Si, interstitial fluorine paired with interstitial oxygen (F_i–O_i), M_tot = 0 μ_B at q = +1, M_tot = 1 μ_B at q = 0
functional: DFT-r2SCAN
remark: one charge is never the lowest (negative U); such values missed their lab check
relaxation energy (charge +1, from the geometry of charge 0): 0.49 eV
Huang Rhys factor (charge +1, from the geometry of charge 0): 12
effective phonon energy (charge +1, along the +1/0 configuration coordinate): 39 meV
effective phonon energy (charge 0, along the +1/0 configuration coordinate): 20 meV
emission width at 0 K (hole capture at charge 0): 0.19 eV

pristine Ir(111), band of the Ir-C stretch of CH3 bonded to Ir (one mode per cell) at the reacting site after the step SiMe3* → SiMe2* + Me* (earlier: SiMe3(NMe2) dissociates at its bond to NMe2), supercell cross-section 1.0 nm²
functional: r2SCAN+rVV10
remark: not checked against measurements; the product may have lower forms
infrared intensity (per cell, field normal to the surface): 0.0 km/mol

Pd(001)/P4mm-BaTiO3(001)/Pd(001) junction in short circuit, 17 cation planes, terminated by TiO2, fcc Pd electrodes lattice-matched to the film by strain, abrupt single-domain supercell
functional: PBEsol in Quantum ESPRESSO on r2SCAN+rVV10 geometries
remark: not checked against measurements; carriers spilled into the film in r2SCAN+rVV10, so barriers and fields reflect a pinned band edge, not the interface
out-of-plane electric field in the film (negative if it opposes the polarization): -1.8 MV/cm

clean (-111) face of ZrO2 in the monoclinic phase, C atom (bonded to 3 H and C; 1.9 Å above the adsorbate-free surface's top heavy atom; one of 2 alike) of intact adsorbed AlEt3, adsorbed at a surface density of 0.75 × 10¹⁴ per cm²
functional: PBEsol ΔSCF on r2SCAN+rVV10 geometries
remark: its lab check passed, but had no case like this
core-level C 1s binding energy (from the vacuum level of the adsorbate-free surface, calibrated to one measured line): 289.59 eV

Te-substituted 4H-SiC (P63mc, dopant concentration 7.6×10²⁰ cm⁻³, 1.56% of C positions), ordered neutral dopants, h site next to 4 Si, undoped-host r2SCAN lattice, site symmetry Cs, no SOC
functional: TASK on r2SCAN geometries
remark: not checked against measurements; another form is close in energy, and other methods may prefer it
shift of the conduction band edge on doping (aligned at the host's cores): -0.030 eV
spectral weight kept by the conduction band edge: 78 %
share of the conduction band edge on Te: 2.3 %

wet-etch step in which HF2⁻, with NH4⁺ present, breaks the Si-Si bond of SiH2-Si on an edge of a ten-atom silicon cluster terminated by H (cluster model of the (100) Si face), in aqueous solution, microsolvated by 3 additional H2O, c(preassociated etchant) = 1 mol/L, associative path
functional: ωB97M-V/SMD//B3LYP-D4
remark: this method missed its lab check
electronic energy of the reactant complex relative to the separated reactants: -24.9 kJ/mol
electronic energy of the first transition state relative to the separated reactants (Si-F forms and 2 H transfers): 18.3 kJ/mol
electronic energy of the first intermediate relative to the separated reactants (adduct): 2.2 kJ/mol
electronic energy of the second intermediate relative to the separated reactants (with the bond broken and a new group on the center): 37.0 kJ/mol
electronic energy of the third transition state relative to the separated reactants (H transfer): 53.7 kJ/mol
electronic energy of the product complex relative to the separated reactants: -104.8 kJ/mol

Mo atom dissolved interstitially in amorphous Y2O3, charge +1, Fermi level at the gap centre, ⟨lowest-energy site⟩ averaged over the simulation cells
functional: DD-PBE0 on r2SCAN geometries
remark: not checked against measurements; a learned potential made the glass; the glass settled further in some cells
solution energy (against a free Mo atom): -3.24 eV

Ni(CH2CHCH2)2 adsorbed on Ni-precovered (15.6 nm⁻²) Si-terminated NiSi2(111), cell cross-section 1.15 nm^2
functional: rev-vdW-DF2
remark: an adsorbed state may be short-lived
net Bader charge on the adsorbate: -0.27 e
work function change on adsorption: -0.75 eV
highest harmonic wavenumber of the adsorbate: 3106 cm-1

the aqueous cleavage of the Ga-O bond of Ga(OH)2(H2O)-OIn(OH)2(H2O) (a cluster model of an oxide of In, Ga, Zn or Sn, such as IGZO or ITO) by H2O2 (keeping its O-O bond), 3 further explicit waters, etchant at 1 mol/L, a path on which the metal first binds the new group
functional: ωB97M-V/SMD//B3LYP-D4
remark: this method missed its lab check; the change with temperature is unreliable; the metal has fewer neighbors than in many solids, so may react far more easily than its film; the metal may hold too few waters; ωB97M-V's barriers on metals are below measured ones; forms with a further bridge, which can be much lower, were left out
Gibbs energy barrier at 80 °C (largest rise from the reactants or any minimum reached first): 39.0 kJ/mol
log10 of the Eyring rate per bond in s⁻¹ (80 °C, 1 mol/L of etchant): 7.1

rutile GeO2, interstitial calcium (Ca_i), lowest-energy state along the hop path
functional: DFT-PBEsol
remark: a rival form or path lies close; not checked against measurements
relaxation volume (charge +2, Fermi level at the valence band top): 25.4 Å³
relaxation volume (charge +2, Fermi level at the conduction band bottom): 41.9 Å³

aqueous GaF2(H2O)-OGa(OH)2(H2O) + H3PO4 reaction (Ga–O cleavage, Ga2O3 cluster model), 3 additional explicit waters, etchant concentration 1 mol/L, via initial coordination of the entering group to the metal
functional: ωB97M-V/SMD//B3LYP-D4
remark: this method missed its lab check; includes the metal's uptake of water; the metal may hold too few waters; forms with a further bridge, which can be much lower, were left out
Gibbs energy of the reactant complex relative to the separated reactants (25 °C): -40.7 kJ/mol
Gibbs energy of the first transition state relative to the separated reactants (Ga-O forms, 25 °C): -13.6 kJ/mol
Gibbs energy of the intermediate relative to the separated reactants (with the bond whole and a new group other than water on the metal, 25 °C): -57.5 kJ/mol
Gibbs energy of the second transition state relative to the separated reactants (Ga-O breaks, 25 °C): -25.7 kJ/mol
Gibbs energy of the product complex relative to the separated reactants (25 °C): -50.8 kJ/mol

transfer of one hydrogen atom from CH3CH2OH* to the surface, leaving CH2CH2OH*, on Mo(110) initially covered with 2.3 Cp rings/nm², cell cross-section 1.75 nm^2
functional: harmonic transition-state theory on optB88-vdW//rev-vdW-DF2
remark: the same calculation in rev-vdW-DF2 missed its lab check on clean surfaces' barriers
log10 of the forward rate constant in s⁻¹ (200 °C): 4.2
log10 of the forward rate constant in s⁻¹ (300 °C): 5.6
log10 of the forward rate constant in s⁻¹ (400 °C): 6.6
log10 of the backward rate constant in s⁻¹ (300 °C, per site at unit coverages): 3.4

a-HfO2/a-SiO2 stack, Hf atom (bonded to 1 H at 1.83 Å and 6 O at 2.05 to 2.38 Å; bonded to the added H; 0.1 Å into the amorphous SiO2 from the interface) at interstitial H (charge -1; 1.8 Å into the amorphous SiO2 from the interface) in a stack
functional: DFT-HSE06
remark: one small model of the interface
intrinsic-atomic-orbital (IAO) charge of Hf (ground state): 1.47 e

amorphous indium-gallium oxide (2:1 In:Ga), O atom (bonded to 1 In and 2 Ga; 2.53 Å from the defect) at an O vacancy (charge +2; the missing O was bonded to 3 In and 1 Ga; nearest metals Ga at 1.8 Å, In at 2.1 Å, In at 2.1 Å, In at 2.6 Å and Ga at 3.8 Å)
functional: LAK on r2SCAN geometries
remark: such values missed their lab check; a learned potential made the glass; includes a lasting rearrangement of the glass
quadrupole coupling C_Q of ¹⁷O: 3.56 MHz

Si2N2O (space group Cmc2_1), interstitial zirconium (Zr_i), lowest-energy state along the hop path
functional: DFT-HSE06
remark: the supercell may bias an open shell's anisotropy; not checked against measurements
lowest principal value of the elastic dipole (positive if it expands the crystal) (charge +2, Fermi level at the valence band top): -5.7 eV
middle principal value of the elastic dipole (positive if it expands the crystal) (charge +2, Fermi level at the valence band top): -0.6 eV
highest principal value of the elastic dipole (positive if it expands the crystal) (charge +2, Fermi level at the valence band top): 6.0 eV

β-Ga2O3, clean (010) surface, ordered monolayer of the thiol C12H26S (R-SH → RS* + H*, R = dodecyl, H* on a surface anion)
functional: optB88-vdW on rev-vdW-DF2 geometries
remark: not checked against measurements; the uncoated surface has a lower, rebuilt form; a small difference, which magnifies errors
reaction energy per added molecule (on going from 1.46 to 2.91 per nm², negative if favourable): -3.1 eV

Ni (space group Fm-3m), suspended (111)-oriented film, 0.8 nm in thickness,, 4-atomic-layer-thick film
functional: r2SCAN on rescaled PBEsol geometries
remark: not checked against measurements
excess energy over the bulk crystal (0 K): 0.347 eV/atom
excess energy per nominal surface area (0 K): 2.12 J/m²

decomposition of surface-bound O2 to 2 surface-bound oxygen atoms on Rh(111) already carrying 9.9 O per nm², cell cross-section 1.01 nm^2
functional: harmonic transition-state theory on r2SCAN+rVV10//rev-vdW-DF2
remark: the same calculation in rev-vdW-DF2 missed its lab check on clean surfaces' barriers; the layer rearranges into a higher form than its reference, and a lower one may exist; the search may have missed a lower arrangement of the layer; the slab's lower magnetic state isn't used
log10 of the backward rate constant in s⁻¹ (300 °C, per site at unit coverages): -10.5

substitutional Ga on the Si site near the interface of SiO2 on the polar faces of Al0.25Ga0.75N, Al0.25Ga0.75N(000-1)/a-SiO2, N face, interface 2, 5.8 Å into a-SiO2, site coordinated by 4 O
functional: DFT-r2SCAN
remark: one site in one model; a metastable level in HSE06; the same calculation in HSE06 missed its lab check
transition level above valence band of Al0.25Ga0.75N (0/-1): 0.31 eV

AlN, germanium-for-aluminum substitution paired with a silicon-for-aluminum substitution (Ge_Al–Si_Al), charge +1, spin 1/2, about Cs symmetry, nucleus: N with 3 Al at 1.87 to 1.91 Å and 1 Ge at 1.96 Å, 1.96 Å from the atom with the most spin
functional: r2SCAN on HSE06 geometries
remark: this charge is never the stable one
quadrupole coupling eQVzz/h of ¹⁴N: 1.51 MHz
net spin on the atom (in its Voronoi cell): 0.145 electrons

unmodified α-Al2O3(0001) surface, reaction AlCl3(THF)2* + 3 H* (on O) → Al vacancy holding 3 H + AlCl3(THF)2(g) at a top Al atom (originally bonded to 3 O), 1.37 nm^2 surface supercell
functional: ωB97M-V//r2SCAN+rVV10
remark: not checked against measurements; a state may be metastable; crowded by its periodic images
desorption energy of the etch product: 2.97 eV

NiSi (space group Pnma), interstitial hydrogen paired with off-centre substitutional oxygen on the nickel site, MnP prototype, 96-site cell, d = 2.32 Å, non-overlapping host neighbour shells, H neighbours: 2 Ni + 1 Si, O neighbours: 3 Si
functional: DFT-r2SCAN
remark: not checked against measurements; may include binding to the vacancy beside O
binding energy (positive if they attract): 0.357 eV

GaAs, sulfur-for-arsenic substitution paired with interstitial hydrogen (S_As–H_i), net spin moment: 0 μB for charge +2, 1 μB for charge +1, metastable defect configuration for charge +1
functional: HISS
remark: one charge is never the lowest (negative U); the pair isn't bound at some charges; this method missed its lab check
transition level above valence band (+2/+1): 1.11 eV
transition level below conduction band (+2/+1): 0.61 eV

amorphous Ga-Zn oxide (Ga:Zn = 2:1), O atom (neighbours Ga at 1.87 Å (which has 4 O), Ga at 1.88 Å (5 O), Zn at 1.96 Å (3 O)), defect-free, quenched sample 4
functional: LAK ΔSCF on r2SCAN geometries
remark: not checked against measurements; a learned potential made the glass
core-level O 1s binding-energy shift (relative to its element's mean in the defect-free film): 0.25 eV

gaseous WO(OMe), name: methoxooxotungsten
functional: binary-encounter-Bethe (BEB) theory on G0W0 levels//ωB97X-D3(BJ)
remark: not checked against measurements
total electron-impact ionization cross section at 10 eV: 0.315 Å²
total electron-impact ionization cross section at 12 eV: 0.887 Å²
total electron-impact ionization cross section at 15 eV: 2.38 Å²
total electron-impact ionization cross section at 20 eV: 4.89 Å²
total electron-impact ionization cross section at 30 eV: 8.33 Å²
total electron-impact ionization cross section at 50 eV: 11.2 Å²

HfO2 (space group Pca2_1), aluminum-for-hafnium substitution paired with a titanium-for-hafnium substitution (Al_Hf–Ti_Hf), charge 0, spin 1/2, about C1 symmetry, nucleus: Hf with 7 O at 2.06 to 2.32 Å, 3.54 Å from the atom with the most spin
functional: DFT-HSE06
remark: a lower, rearranged state exists; the electron may be partly the host's own; the isotropic part lacks core polarization
isotropic ¹⁷⁷Hf hyperfine coupling a: -4.43 MHz
axial ¹⁷⁷Hf hyperfine coupling b (A∥ = a + 2b): 0.28 MHz

Ta4N5 (space group I4/m), Cr on Ta's site
functional: RPBE on r2SCAN geometries
remark: not checked against measurements
solution energy (against bulk Cr and bulk Ta): 1.58 eV

amorphous indium-zinc oxide (1:1 In:Zn), Zn atom (with a share of the trapped electrons; neighbours O at 1.93, 2.03 and 2.15 Å; nearest metal In at 2.60 Å; 1.76 Å from the defect) at an O vacancy (charge 0; the missing O was bonded to 1 In and 2 Zn; nearest metals In at 1.2 Å, Zn at 1.8 Å, Zn at 1.8 Å, In at 3.4 Å and Zn at 3.5 Å)
functional: LAK ΔSCF on r2SCAN geometries
remark: not checked against measurements; a learned potential made the glass
core-level Zn 2p binding-energy shift (relative to its element's mean in the defect-free film): 0.25 eV

gaseous Ti(SiF2CH3)(CH3)Cp2
functional: ωB97X-D3(BJ)
dipole moment: 4.56 D

amorphous In-Ga-Zn oxide (In:Ga:Zn = 2:1:3), O atom (neighbours Zn at 1.94 Å (which has 4 O), Ga at 1.99 Å (5 O), Zn at 2.16 Å (5 O), In at 2.27 Å (6 O)), defect-free, quenched sample 6
functional: HSE06 ΔSCF on r2SCAN geometries
remark: not checked against measurements; a learned potential made the glass
core-level O 1s binding-energy shift (relative to its element's mean in the defect-free film): -0.66 eV

A-type La2O3, chromium-for-lanthanum substitution (Cr_La), charge state +3
functional: DFT-r2SCAN
remark: such values missed their lab check
initial-state O 1s binding-energy shift from the perfect crystal (mean over 2 atoms 1.6 Å from the defect's centre): 3.16 eV
initial-state O 1s binding-energy shift from the perfect crystal (mean over 2 atoms 1.7 Å from the defect's centre): 3.15 eV
initial-state O 1s binding-energy shift from the perfect crystal (one atom 3.5 Å from the defect's centre): -0.02 eV
initial-state O 1s binding-energy shift from the perfect crystal (mean over 2 atoms 3.6 Å from the defect's centre): 0.00 eV
initial-state O 1s binding-energy shift from the perfect crystal (one atom 4.4 Å from the defect's centre): 0.40 eV

Mn in fcc Cu (at the Σ3 (112)[1-10] STGB), substitutional at Cu site, 3.19 solute atoms/nm²
functional: LDA + Landauer transport
remark: the same calculation in r2SCAN missed its lab check on pure metals' clean boundaries; what a magnetic solute adds depends strongly on the functional; may not be converged
specific resistance of one spin channel alone (spin up): 0.232 fΩ m²
specific resistance of one spin channel alone (spin down): 0.730 fΩ m²